First-principles data

compound	space group	system	functional	result
Ca2NI	R-3m	-	r2SCAN+rVV10	mh* along the heaviest direction 4.314 mₑ; energy separation to the next band at the valence band maximum 0.00 eV; limited electron DOS mass 1.40 mₑ
LaSbO4	Cmc21	-	HSE06	calculated lowest direct bandgap 4.37 eV; volumetric mass density 6.62 g/cm^3; E_compound − E_competing phases 29 meV atom⁻¹
Zn2Ba3As2O2	R-3m	-	derived from G0W0@r2SCAN (with r2SCAN's spin-orbit coupling added)	calculated absolute difference between the G0W0+SOC band gap and 1.7 eV 0.18 eV
thorium carbide Th2C	Fd-3m	-	r²SCAN	maximum on-site magnetic moment 0.06 μB; Js 0.09 T; abs(P(EF)) 21 %
MgTeO4	P2/c	-	the Bethe-Salpeter equation (on r2SCAN's bands)	lowest singlet exciton binding energy from the Bethe–Salpeter equation 0.544 eV; singlet–triplet energy gap ΔEST 283.4 meV
samarium aluminum germanide Sm2AlGe2	Immm	-	r²SCAN	formation energy from the elements -0.82 eV/atom
lithium sulfide Li3S2	P-3m1	gap: HSE06, wavelength: 350, thickness: 500	an independent-particle absorption spectrum (r2SCAN, shifted to HSE06's gap)	calculated absorption onset relative to the band gap 1.33 eV; 350 nm refractive index 2.15; Δn(350 nm) 0.395
Mo3Se2Br	P21/m	-	rev-vdW-DF2	formation energy from the elements -0.40 eV/atom
YbIn2Sn intermetallic	P4/mmm	-	r²SCAN	volume 24.9 Å3/atom
mercury indium selenide Hg3In2Se6	Cm	-	HSE06	calculated bandgap 0.81 eV
cesium ruthenium platinum phosphide CsRuPt3P2	Amm2	-	r²SCAN	volume 20.6 Å3/atom
Ba2Pb intermetallic	Pnma	element: Ba	r2SCAN, harmonic	square root of the one-axis MSD of barium atoms at 298 K calculated with the r²SCAN functional 0.155 Å